First-principles data

- intermetallic SrPtNi4 (space group P-6m2): SevenNet-l3i5 (machine-learned potential) VRH shear modulus G 54.84 GPa, Young's modulus (Voigt–Reuss–Hill average) 143.6 GPa, elastic stiffness constant C11 172.6 GPa, elastic stiffness constant C12 79.21 GPa, elastic stiffness constant C13 104.1 GPa, elastic stiffness constant C33 237.8 GPa
- AlIn5P4Sb2 (space group Cm): MACE-MPA-0 (machine-learned potential) VRH shear modulus G 24.60 GPa, Young's modulus (Voigt–Reuss–Hill average) 64.71 GPa, Poisson's ratio (Voigt–Reuss–Hill average) 0.315, Vickers hardness (empirical model) 3.715 GPa, polycrystalline P-wave velocity 4.383 km s⁻¹, speed of sound (shear waves, polycrystal) 2.277 km s⁻¹
- Sb4N6O (space group Pnnm): MACE-MPA-0 (machine-learned potential) VRH shear modulus G 14.83 GPa, Young's modulus (Voigt–Reuss–Hill average) 41.07 GPa, Poisson's ratio (Voigt–Reuss–Hill average) 0.385, polycrystalline P-wave velocity 4.536 km s⁻¹, speed of sound (shear waves, polycrystal) 1.960 km s⁻¹, elastic-constant Debye temperature TD 231.9 K
- intermetallic TiCu3 (space group Pm-3m), with the lattice vectors of TiPd3: EAM (force field) VRH shear modulus G 19.36 GPa, Young's modulus (Voigt–Reuss–Hill average) 53.60 GPa, elastic stiffness constant C11 87.68 GPa, elastic stiffness constant C12 71.57 GPa, elastic stiffness constant C44 34.35 GPa, Poisson's ratio (Voigt–Reuss–Hill average) 0.384
- Mg4IrPdIn2 (space group P-6m2): MACE-MPA-0 (machine-learned potential) VRH shear modulus G 25.56 GPa, Young's modulus (Voigt–Reuss–Hill average) 68.52 GPa, elastic stiffness constant C11 120.0 GPa, elastic stiffness constant C12 85.40 GPa, elastic stiffness constant C13 28.48 GPa, elastic stiffness constant C33 126.7 GPa
- tin gold fluoride SnAu2F8 (space group P-1): SevenNet-l3i5+D3(BJ) (machine-learned potential) VRH shear modulus G 7.14 GPa, Young's modulus (Voigt–Reuss–Hill average) 19.27 GPa, Poisson's ratio (Voigt–Reuss–Hill average) 0.350
- Ga4SbAs3 (space group P63mc): GFN1-xTB (tight binding) VRH shear modulus G 27.23 GPa, Young's modulus (Voigt–Reuss–Hill average) 70.41 GPa, elastic stiffness constant C11 95.63 GPa, elastic stiffness constant C12 41.52 GPa, elastic stiffness constant C13 29.72 GPa, elastic stiffness constant C33 117.2 GPa
- intermetallic WCu7 (space group Fm-3m): PET-OMat-S (machine-learned potential) VRH shear modulus G 40.89 GPa, Young's modulus (Voigt–Reuss–Hill average) 112.8 GPa, elastic stiffness constant C11 183.1 GPa, elastic stiffness constant C12 141.5 GPa, elastic stiffness constant C44 64.16 GPa, Poisson's ratio (Voigt–Reuss–Hill average) 0.379
- Ag3Cl5 (space group C2/m): PET-OMat-S (machine-learned potential) (remark: doubtful: it relaxed to a cell whose proportions differ from the given one's by over 8%) VRH shear modulus G 6.35 GPa, Young's modulus (Voigt–Reuss–Hill average) 16.34 GPa, Poisson's ratio (Voigt–Reuss–Hill average) 0.287, polycrystalline P-wave velocity 2.348 km s⁻¹, speed of sound (shear waves, polycrystal) 1.284 km s⁻¹, elastic-constant Debye temperature TD 142.1 K
- intermetallic NbAu6Ag (space group C2/m): SevenNet-l3i5 (machine-learned potential) VRH shear modulus G 16.11 GPa, Young's modulus (Voigt–Reuss–Hill average) 46.55 GPa, Poisson's ratio (Voigt–Reuss–Hill average) 0.445, polycrystalline P-wave velocity 3.184 km s⁻¹, speed of sound (shear waves, polycrystal) 1.004 km s⁻¹, elastic-constant Debye temperature TD 130.0 K
- K5CuO2Te (space group P4/mmm): MACE-MPA-0 (machine-learned potential) VRH shear modulus G 8.84 GPa, Young's modulus (Voigt–Reuss–Hill average) 23.52 GPa, elastic stiffness constant C11 39.72 GPa, elastic stiffness constant C12 10.04 GPa, elastic stiffness constant C13 15.49 GPa, elastic stiffness constant C33 48.62 GPa
- intermetallic Zr2Ag2Tl3Sn (space group Fmmm): SevenNet-0 (machine-learned potential) VRH shear modulus G 17.86 GPa, Young's modulus (Voigt–Reuss–Hill average) 49.75 GPa, Poisson's ratio (Voigt–Reuss–Hill average) 0.393, polycrystalline P-wave velocity 3.130 km s⁻¹, speed of sound (shear waves, polycrystal) 1.316 km s⁻¹, elastic-constant Debye temperature TD 156.4 K